Task: estimate the DFT-HSE06 result for a Lu2 Pt1(010) slab (Pnma) (9.2 Å film).
Answer: calculated E_gap 0.0 eV